DFT results

amorphous InGaZnO4 (cooled at 3 K/ps), O atom (bonded to 3 In and 1 Ga at 1.89 to 2.30 Å), defect-free, quenched sample 5
functional: r²SCAN
remark: such values missed their lab check; a learned potential made the glass
¹⁷O C_Q: -2.04 MHz
EFG asymmetry parameter η: 0.58